Calculated properties

TlGaSSe (space group P-6m2), +2% uniaxial strain along [1-100] by PET-OMAD-S+D3(BJ) (machine-learned potential) -> strain energy 2.085 meV atom⁻¹, σ (uniaxial, tension positive) 1.334 GPa
Ni₄Cd₃Si₃ (space group Pm), (100) plane strained biaxially by +2.4% by SevenNet-l3i5 (machine-learned potential) -> strain energy 9.339 meV atom⁻¹, mean biaxial stress (tension positive) 4.076 GPa